Simulation summary

vdW-DF-cx gives a neutral Y vacancy (16-fold site) in Y4Ni2InSn4 (space group P-1) (33-atom cell) a N(E) within ~0.4 eV of EF of 0.563 states/eV per atom.

hybrid DFT (HSE06) gives monoclinic V2NiSi2 (space group C2/m, #12) (remark: doubtful: it relaxed to a cell whose proportions differ from the given one's by over 8%) a N(E) within ~0.4 eV of EF of 0.315 states/eV per atom.

r2SCAN+D3(BJ)-ATM predicts that a neutral palladium-on-titanium antisite defect (PdTi) (6-fold site) in monoclinic Ti10PdSb5 (space group C2, #5) (32-atom cell) has a N(E) within ~0.4 eV of EF of 0.894 states/eV per atom.

DFT-PBEsol predicts that monoclinic CuAuAgZn4 (space group P2/m, #10) has a N(E) within ~0.4 eV of EF of 0.250 states/eV per atom.

HISS gives a neutral missing zirconium atom (VZr) (11-fold site) in trigonal Zr6PtGe2 (space group P31m, #157) (27-atom cell) a N(E) within ~0.4 eV of EF of 0.742 states/eV per atom.

DFT-PBEsol predicts that a neutral Co-on-Se antisite in Ti6CoSe2 (space group P31m) (27-atom cell) has a N(E) within ~0.4 eV of EF of 0.984 states/eV per atom.

SOGGA gives trigonal Nb6FeSn2 (space group P31m, #157) a N(E) within ~0.4 eV of EF of 0.797 states/eV per atom.

hybrid DFT (HSE06) gives tetragonal Hf4AlP (space group I422, #97) a N(E) within ~0.4 eV of EF of 0.309 states/eV per atom.

DFT-PBEsol gives titanium substituting for germanium (TiGe) in L12 Fe3Ge (1 in 8) (remark: doubtful) a N(E) within ~0.4 eV of EF of 0.882 states/eV per atom, a spin polarisation near the Fermi level of -46.81 %, a net spin magnetization integrated over the cell of 49.32 μ_B and a maximum local spin moment of 2.170 μ_B.

SCAN+rVV10 gives tetragonal HfZrCN (space group P4mm, #99) a N(E) within ~0.4 eV of EF of 0.227 states/eV per atom.

DFT (LDA) predicts that orthorhombic Zr2CuGe4 (space group Cmcm, #63) has a N(E) within ~0.4 eV of EF of 0.307 states/eV per atom.

SOGGA gives rhombohedral Sc3TlB (space group R-3m, #166) a N(E) within ~0.4 eV of EF of 0.971 states/eV per atom.

SCAN+rVV10 predicts that zirconium substituting for hafnium (ZrHf) in tetragonal HfAsP (space group P4/nmm, #129) (1 in 8) has a N(E) within ~0.4 eV of EF of 0.299 states/eV per atom.

OFR2 predicts that a neutral indium-on-gallium antisite defect (InGa) in cubic CuInGa4O8 (space group F-43m, #216) (28-atom cell) has a N(E) within ~0.4 eV of EF of 0.394 states/eV per atom, a spin polarisation near the Fermi level of -14.11 %, a net spin magnetization integrated over the cell of 0.208 μ_B and a maximum local spin moment of 0.114 μ_B.

DFT (r2SCAN) gives monoclinic Mn2Pd3Au6 (space group C2/m, #12) a N(E) within ~0.4 eV of EF of 0.346 states/eV per atom, a spin polarisation near the Fermi level of -17.27 % and a maximum local spin moment of 4.238 μ_B.

BEEF-vdW gives tetragonal YbNi2Si2 (space group I4/mmm, #139) a N(E) within ~0.4 eV of EF of 0.614 states/eV per atom.

hybrid DFT (HSE06) gives a neutral zinc-on-iridium antisite defect (ZnIr) in rhombohedral MgIrZn2O6 (space group R3, #146) (40-atom cell) a N(E) within ~0.4 eV of EF of 0.292 states/eV per atom.

optB86b-vdW gives neutral interstitial calcium (Ca_{i}) in tetragonal Ca2AlO4 (space group I4/mmm, #139) (35-atom cell) a N(E) within ~0.4 eV of EF of 0.631 states/eV per atom.

DFT-PBEsol gives monoclinic PrScPt2Ge2 (space group C2/m, #12) a N(E) within ~0.4 eV of EF of 1.313 states/eV per atom, a spin polarisation near the Fermi level of 67.15 % and a maximum local spin moment of 1.911 μ_B.

DFT (r2SCAN) gives Pt substituting for Pd (next to 4 Au and 8 Pd) in Pd5Au2Cu (space group I4/mmm) (1 in 20) a N(E) within ~0.4 eV of EF of 0.960 states/eV per atom.

DFT (r2SCAN) predicts that aluminum substituting for iron (AlFe) (site 2 of 2) in rhombohedral Mn3Fe4 (space group R3, #146) (1 in 20) (remark: doubtful: the cells may be in different spin or electronic states, so their differences needn't come from the stated change) has a N(E) within ~0.4 eV of EF of 0.778 states/eV per atom, a spin polarisation near the Fermi level of -22.94 %, a net spin magnetization integrated over the cell of 56.62 μ_B and a maximum local spin moment of 3.755 μ_B.

DFT (r2SCAN) gives gallium substituting for platinum (GaPt) (next to 1 Au and 11 Pt) in tetragonal Pt8Au (space group I4/mmm, #139) (1 in 24) a N(E) within ~0.4 eV of EF of 1.239 states/eV per atom.

r2SCAN+SOC predicts that zirconium substituting for tantalum (ZrTa) (15-fold site) in rhombohedral Ta7Ir6 (space group R-3m, #166) (1 in 28) has a N(E) within ~0.4 eV of EF of 0.764 states/eV per atom.

vdW-DF predicts that lanthanum substituting for niobium (LaNb) (next to 5 Au and 9 Nb) in tetragonal Nb3Au2 (space group I4/mmm, #139) (1 in 15) has a N(E) within ~0.4 eV of EF of 0.710 states/eV per atom.

HISS gives Au4Ag4Sn (space group I4/mmm) a N(E) within ~0.4 eV of EF of 0.226 states/eV per atom.

SCAN+rVV10 predicts that arsenic substituting for tin (AsSn) in hexagonal Hf3Zr3MnSn2 (space group P-62m, #189) (16.7% As) has a N(E) within ~0.4 eV of EF of 0.958 states/eV per atom.

DFT (r2SCAN) predicts that a neutral Zr-on-Mo antisite in HfZrMoN3 (space group P63mc) (48-atom cell) has a N(E) within ~0.4 eV of EF of 0.404 states/eV per atom.

SOGGA11 predicts that silver substituting for platinum (AgPt) (4-fold site) in tetragonal Sr2RuPt3Ge4 (space group P-4m2, #115) (1 in 9) has a N(E) within ~0.4 eV of EF of 0.462 states/eV per atom.

MS0 predicts that a neutral missing niobium atom (Va_{Nb}) in trigonal VTa4NbC6 (space group P3m1, #156) (48-atom cell) has a N(E) within ~0.4 eV of EF of 0.309 states/eV per atom.

r2SCAN+rVV10 predicts that germanium substituting for aluminum (GeAl) in rhombohedral MgAu4Zn2Al (space group R-3m, #166) (1 in 4) has a N(E) within ~0.4 eV of EF of 0.246 states/eV per atom.

OFR2 gives a neutral Zr interstitial in HfZrTaS6 (space group P312) (27-atom cell) a N(E) within ~0.4 eV of EF of 0.418 states/eV per atom.

DFT-PBEsol predicts that a neutral missing yttrium atom (VY) in tetragonal LaYAuZn (space group P4mm, #99) (32-atom cell) has a N(E) within ~0.4 eV of EF of 0.837 states/eV per atom.